Computed values

[r2SCAN+rVV10] Ba8CuN2 (space group C2/m): orbital-resolved DOS at E_F for Ba 5d (eV⁻¹ per Ba atom) = 0.58, orbital-resolved DOS at E_F for Cu 3d (eV⁻¹ per Cu atom) = 0.015, orbital-resolved DOS at E_F for N 2p (eV⁻¹ per N atom) = 0.14
[DFT-r2SCAN] CuAuGa₂Se₄ (space group I-42m): volume-specific absorption cross-section σ_abs/V of a small sphere in H₂O (400–700 nm) = 6.9 μm²/μm³, volume-specific absorption cross-section σ_abs/V of a small sphere in H₂O (700–1350 nm) = 3.1 μm²/μm³